Simulation summary

* CuCo4FeSe8 (F-43m): r2SCAN meta-GGA bulk modulus 95 GPa